First-principles data

Within HSE06 + spin-orbit coupling, holes in Ba₂Y₂O₅ (space group C2/m) is found to have a thermopower at 600 K for a doping level of 1e+18 cm⁻³ of 697 uV/K, a thermopower at 600 K for a doping level of 1e+19 cm⁻³ of 499 uV/K, a thermopower at 600 K for a doping level of 1e+20 cm⁻³ of 303 uV/K and a thermopower at 600 K for a doping level of 1e+21 cm⁻³ of 126 uV/K.
InSb₂Se₃ (space group P3̄m1) was studied in r²SCAN+rVV10, where its volume per atom equals 28 Å3/atom.